Ti2SiGe (space group C2/m) / PET-MAD-S 1.6 (machine-learned potential) (remark: without LO-TO splitting) / ω_max(Γ): 365 1/cm